Simulation summary

Crystal	Symmetry	System	Functional	Remark	Energy of formation [eV per atom]	lab value
Mg3 O6 W1	P2<sub>1</sub>/c, no. 14	-	LAK	doubtful: it includes the strain energy of another functional's geometry	-2.78	-
Mo2 Pd1 Pt7 W2	Pmm2, no. 25	-	GGA-PBEsol	-	-0.36	-
Cr1 Fe3 Nb2	P6<sub>3</sub>/mmc, no. 194	-	MACE-MPA-0 (machine-learned potential)	-	-0.11	-
Hf2 Te9 Ti1	P-1, no. 2	-	PET-OMat-S (machine-learned potential)	doubtful: it includes the strain energy of another functional's geometry	-0.58	-
S1 Se3 Si8	Cm, no. 8	-	BEEF-vdW	-	-0.19	-
Fe1 Pd5	Cmmm, no. 65	-	HSE	doubtful: it includes the strain energy of another functional's geometry	-0.28	-
Rb3RhH6	Fm-3m	-	GGA-PBEsol	-	-0.35	-
Ga4 S1 Se3	Pmc2<sub>1</sub>, no. 26	free-standing 2D crystal, 1L	r2SCAN+D3(BJ)	-	-0.67	-
Hf1 Po1	P6<sub>3</sub>/mmc, no. 194	-	OFR2	doubtful: it includes the strain energy of another functional's geometry	-0.18	-
Ge2 Ni1 Ta6	P-62m, no. 189	-	r²SCAN	-	-0.32	-
Li<sub>2</sub>ZrO<sub>3</sub> (lithium zirconate)	Cmmm, no. 65	-	r²SCAN	-	-3.02	Li2ZrO3 (C2/c): formation enthalpy = -1762.3 kJ/mol, or -3.0442 eV/atom (298 K)
Al6 Co5 Fe1	Cmmm, no. 65	-	r2SCAN+rVV10	-	-0.49	-
Pt4 Ru5	I4/mmm, no. 139	-	HSE	doubtful: it includes the strain energy of another functional's geometry	-0.02	-
As4 Be1 Mg1 Pb2	I-4, no. 82	-	PET-MAD-S 1.6 (machine-learned potential)	-	-0.17	-
Cu2 Si1 Te3	Cc, no. 9	-	r²SCAN	-	-0.12	-
Ca1 Co4 La1 P4	P4/mmm, no. 123	-	r²SCAN	-	-0.95	-
H1 K2 Rb1 Te1	P4/mmm, no. 123	-	DFT-LDA	doubtful: it includes the strain energy of another functional's geometry	-0.74	-
Cs2Tl3I2Br3	C2/m	-	HSE	-	-1.28	-
chalcopyrite MgSnAs<sub>2</sub>	-	-	r²SCAN	-	-0.42	-
Pt3Cu4	I4/mmm	-	BEEF-vdW	doubtful: it includes the strain energy of another functional's geometry	-0.08	-
Mn3 Ti1 V6 Zr2	Immm, no. 71	-	HSE	-	0.33	-
Pt1 Ru2 W1	Cmcm, no. 63	-	RPA@r2SCAN	-	-0.26	-
Cu1 Ni1 Te1	F-43m, no. 216	-	HSE	doubtful: it includes the strain energy of another functional's geometry	-0.18	-
Ag1 Al6 Ga4 Li6 Pd1	P-62m, no. 189	-	AM05	doubtful: it includes the strain energy of another functional's geometry	-0.29	-